{"formula": "rhombohedral NbZr3C4", "sg": "R-3m, no. 166", "case": "Sn on the Nb site (Sn_Nb), 1 out of 4", "xc": "DFT (PBEsol)", "electronic density of states near the Fermi level (within about 0.4 eV) [states/eV per atom]": 0.230}